| Crystal | Space group | System | Theory | Electron work function [eV] |
|---|---|---|---|---|
| orthorhombic Y₂FeCo₂ (001) surface | Immm, #71 | - | r2SCAN | 2.5 |
| orthorhombic TiFe₅ (100) surface | Cmmm, #65 | - | r2SCAN | 4.7 |
| orthorhombic Fe₂Rh₅Ge (201) surface | Pbam, #55 | - | r2SCAN | 4.8 |
| orthorhombic YIrSi (201) surface | Pnma, #62 | - | LDA | 3.8 |
| Sc9Al3O2 | P-3m1 | (02-21) surface | r2SCAN+rVV10 | 3.9 |
| Rh4Ga13 | C2/m | (11-1) surface | r2SCAN | 4.3 |
| rhombohedral Fe₃CoAl (112̄0) surface | R3̄m, #166 | - | r2SCAN | 4.7 |
| ScGe2 | Cmcm | (010) surface | r2SCAN+rVV10 | 4.9 |